Computed values

When YNi2GeSb [I4mm] is calculated with vdW-DF3-opt1, the near-Fermi-level density of states (DOS, window half-width ≈ 0.2 eV) is 0.464 states/eV per atom.